First-principles data

r2SCAN+U predicts that BaAu2O4 (I41/a) has a share of the heat-carrying phonons' scattering that is by four-phonon collisions at 300 K by the Boltzmann equation in r2SCAN+U of 5.4 %.
r2SCAN+U gives A-site-ordered perovskite NdCu3Fe4O12 a share of the heat-carrying phonons' scattering that is by four-phonon collisions at 300 K by the Boltzmann equation in r2SCAN+U of 3.0 %.
r2SCAN+U predicts that Gd3CuO6 (P-1) (temperature: 300) has a share of the heat-carrying phonons' scattering that is by four-phonon collisions at 300 K by the Boltzmann equation in r2SCAN+U of 13.9 % and a free path beyond which half of the heat is carried at 300 K by the Boltzmann equation in r2SCAN+U of 17.4 nm.
r2SCAN+U gives inverse spinel MgGa2O4 (Imma) a share of the heat-carrying phonons' scattering that is by four-phonon collisions at 300 K by the Boltzmann equation in r2SCAN+U of 3.1 % and a share of the lattice thermal conductivity in r2SCAN+U at 300 K that is left in grains of 50 nm of 31 %.
r2SCAN+U predicts that LiNiVO4 (P4122) (temperature: 300) has a share of the heat-carrying phonons' scattering that is by four-phonon collisions at 300 K by the Boltzmann equation in r2SCAN+U of 4.0 % and a free path beyond which half of the heat is carried at 300 K by the Boltzmann equation in r2SCAN+U of 32.4 nm.
r2SCAN+U predicts that Cu2CdO4 (I41/a) has a share of the heat-carrying phonons' scattering that is by four-phonon collisions at 300 K by the Boltzmann equation in r2SCAN+U of 5.6 %.
r2SCAN+U predicts that VSbO5 (C2/c) has a share of the heat-carrying phonons' scattering that is by four-phonon collisions at 300 K by the Boltzmann equation in r2SCAN+U of 28.7 %.
r2SCAN+U gives Ga2Al2Sb2O9 (Pbam) a share of the heat-carrying phonons' scattering that is by four-phonon collisions at 300 K by the Boltzmann equation in r2SCAN+U of 3.5 %.
r2SCAN+U gives CaAg2O4 (I41/a) a share of the heat-carrying phonons' scattering that is by four-phonon collisions at 300 K by the Boltzmann equation in r2SCAN+U of 4.0 % and a rise in the lattice thermal conductivity in r2SCAN+U at 300 K with one isotope of each element of 0.8 %.
r2SCAN+U predicts that Y2MnFeO6 (P21/c) (temperature: 300) has a share of the heat-carrying phonons' scattering that is by four-phonon collisions at 300 K by the Boltzmann equation in r2SCAN+U of 5.5 % and a free path beyond which half of the heat is carried at 300 K by the Boltzmann equation in r2SCAN+U of 37.1 nm.
r2SCAN+U predicts that normal spinel ZnFe2O4 (temperature: 300) has a share of the heat-carrying phonons' scattering that is by four-phonon collisions at 300 K by the Boltzmann equation in r2SCAN+U of 5.9 % and a free path beyond which half of the heat is carried at 300 K by the Boltzmann equation in r2SCAN+U of 169.1 nm.
r2SCAN+U predicts that NaGaW2O8 (P2/c) has a share of the heat-carrying phonons' scattering that is by four-phonon collisions at 300 K by the Boltzmann equation in r2SCAN+U of 4.6 %.
r2SCAN+U+rVV10 predicts that ScCrBr6 (P-31c) has a share of the heat-carrying phonons' scattering that is by four-phonon collisions at 300 K by the Boltzmann equation in r2SCAN+U of 9.0 % and a free path beyond which half of the heat is carried at 300 K by the Boltzmann equation in r2SCAN+U of 24.4 nm.
r2SCAN+U+rVV10 predicts that Cu2Mg(PO4)2 (P1) has a share of the heat-carrying phonons' scattering that is by four-phonon collisions at 300 K by the Boltzmann equation in r2SCAN+U of 8.9 % and a free path beyond which half of the heat is carried at 300 K by the Boltzmann equation in r2SCAN+U of 51.4 nm.
r2SCAN+U gives ilmenite-type CuVO3 (R-3) a share of the heat-carrying phonons' scattering that is by four-phonon collisions at 300 K by the Boltzmann equation in r2SCAN+U of 19.8 % and a rise in the lattice thermal conductivity in r2SCAN+U at 300 K with one isotope of each element of 0.2 %.
r2SCAN+U+rVV10 gives AlCrCl6 (C2) a share of the heat-carrying phonons' scattering that is by four-phonon collisions at 300 K by the Boltzmann equation in r2SCAN+U of 6.1 % and a free path beyond which half of the heat is carried at 300 K by the Boltzmann equation in r2SCAN+U of 34.2 nm.